Calculations on the short-circuited TiN(111)/Pca2_1-Hf0.5Zr0.5O2(001)/TiN(111) heterostructure with each electrode terminated by its N plane (8 cation planes thick, ordered alloy, rock-salt TiN strained to fit the film, abrupt single-domain model, polarization counted from cubic fluorite, with 1/2 O added and 1/2 H added for each outermost cation at its top interface, polarized toward the top interface, planes counted from the interface that the polarization points away from) with r2SCAN+rVV10 (remark: not checked against measurements; an electrode reconstructed) yield a mean cation Bader charge in cation plane 7 of 2.67 e and a mean cation Bader charge in cation plane 8 of 2.63 e.
With r2SCAN+rVV10, we obtain for an MFM capacitor at V = 0 (film: Pca21 Hf0.5Zr0.5O2 (001), both electrodes: Mo (110)) (8 cation planes, ordered alloy, bcc Mo strained to fit the film, single-domain abrupt model, P vs cubic fluorite, P↑ (bottom to top), one added H atom between cation planes 7 and 8 from the bottom, one per 79 Å², zero net charge, planes counted from the interface that P points away from) (remark: not checked against measurements) a mean cation Bader charge in cation plane 7 of 2.65 e and a mean cation Bader charge in cation plane 8 of 2.31 e.
With r2SCAN+rVV10, we obtain for a tetragonal-phase (P4mm) BaTiO3 (001) capacitor with a SrO-ended SrRuO3(001) lower electrode and a Pd(001) upper electrode, shorted (thickness 17 cation planes, TiO2 ending, SrRuO3 (cubic perovskite) and Pd (fcc) strained to fit the film, abrupt monodomain, downward polarization, plane 1 at the top interface) (remark: not checked against measurements) a mean cation Bader charge in cation plane 7 of 2.29 e, a mean cation Bader charge in cation plane 8 of 1.56 e, a mean cation Bader charge in cation plane 9 of 2.29 e, a mean cation Bader charge in cation plane 10 of 1.56 e, a mean cation Bader charge in cation plane 11 of 2.29 e and a mean cation Bader charge in cation plane 12 of 1.56 e.
Calculations on an MFM capacitor at V = 0 (film: Pca21 Hf0.5Zr0.5O2 (001), both electrodes: W (110)) (8 cation planes, ordered alloy, bcc W strained to fit the film, single-domain abrupt model, P vs cubic fluorite, P↑ (bottom to top), one added H atom between cation planes 5 and 6 from the bottom, one per 79 Å², zero net charge, planes counted from the interface that P points away from) with r2SCAN+rVV10 (remark: not checked against measurements) yield a mean cation Bader charge in cation plane 7 of 2.66 e and a mean cation Bader charge in cation plane 8 of 2.25 e.
With r2SCAN+rVV10, we obtain for the TiN/Al0.67Sc0.33N/TiN stack in short circuit ((0001)-oriented wurtzite film, Ti-terminated (111) electrodes) (8 cation planes thick, ordered alloy with zigzag chains of the rarer cation, rock-salt TiN strained to fit the film, abrupt single-domain model, polarized from bottom to top, with one N vacancy in the layer of cation plane 6 from the bottom, one per 55 Å², neutral cell, planes counted from the interface that the polarization points away from) (remark: not checked against measurements; the electrode is strained by up to 5.6%) a mean cation Bader charge in cation plane 7 of 2.22 e and a mean cation Bader charge in cation plane 8 of 1.69 e.
Calculations on an MFM capacitor at V = 0 (film: Pca21 Hf0.5Zr0.5O2 (001), both electrodes: Au (111)) (8 cation planes thick, ordered alloy, fcc Au strained to fit the film, abrupt single-domain model, polarization counted from cubic fluorite, polarized from bottom to top, with one O moved from the film's outermost layer into the electrode at the bottom interface, one per 79 Å², neutral cell, planes counted from the interface that the polarization points away from) with r2SCAN+rVV10 (remark: not checked against measurements; an electrode reconstructed) yield a mean cation Bader charge in cation plane 7 of 2.67 e and a mean cation Bader charge in cation plane 8 of 2.54 e.
Calculations on a shorted capacitor of wurtzite AlN (0001) between O-ended RuO2(101) electrodes (8 cation planes thick, rutile RuO2 strained to fit the film, single domain, polarized from bottom to top, with one N vacancy in the outermost layer at the bottom interface, one per 50 Å², neutral cell, planes counted from the interface that the polarization points away from) with r2SCAN+rVV10 (remark: not checked against measurements; an electrode reconstructed; the defect may be spread over several sites) yield a mean cation Bader charge in cation plane 7 of 2.40 e and a mean cation Bader charge in cation plane 8 of 2.38 e.
With r2SCAN+rVV10, we obtain for the short-circuited WSi2/o-ZrO2/WSi2 heterostructure (polar Pca2_1 phase, Si-terminated electrodes, all layers (001)-oriented) (8 cation planes thick, tetragonal WSi2 strained to fit the film, abrupt single-domain model, polarization counted from cubic fluorite, polarized from bottom to top, with one O moved from the film's outermost layer into the electrode at the bottom interface, one per 53 Å², neutral cell, planes counted from the interface that the polarization points away from) (remark: not checked against measurements) a mean cation Bader charge in cation plane 7 of 2.67 e and a mean cation Bader charge in cation plane 8 of 2.40 e.